Calculated properties

Calculations on Ta diffusion along the coincidence interface of Cu(111) with β-Si3N4(0001) (matched at 9:1 surface cells, rotated by 0°, Si3N4 strained by -0.3% and -0.3%) with r2SCAN (remark: this method missed its lab check; an idealized interface) yield a relative energy of substitutional Ta, referenced to the most stable Ta state there of 0.00 eV, an energy of the Ta–vacancy complex on Cu sites above the most stable Ta configuration there of 0.06 eV and a Ta interstitial(cy) energy relative to the Ta ground-state configuration there of 0.39 eV.
With PBEsol, we obtain for Ta diffusion along the Σ11 (113)[1-10] symmetric tilt grain boundary in fcc Rh (remark: the same calculation in r2SCAN missed its lab check) a relative energy of substitutional Ta, referenced to the most stable Ta state there of 0.00 eV and an energy of the Ta–vacancy complex on Rh sites above the most stable Ta configuration there of 1.58 eV.